Task: estimate the hybrid DFT (HSE06) result for tetragonal ordered Ta0.5Nb0.5Cr2 (space group #119).
Answer: average DOS within approximately ±0.4 eV of the Fermi level 0.640 states/eV per atom, highest Γ-point phonon frequency of the simulation cell 416.7 cm⁻¹ and mixing enthalpy with respect to Fd-3m TaCr2 and Fd-3m NbCr2 -0.639 meV/atom

Q: What does HISS give for BaSrBi10 (space group C2/m) (+2.25% shear strain between [010] and [100]) (remark: doubtful: it relaxed to a cell whose proportions differ from the given one's by over 8%)?
A: The average DOS within approximately ±0.4 eV of the Fermi level is 0.343 states/eV per atom, the strain energy is 0.670 meV/atom and the shear stress τ is 0.278 GPa.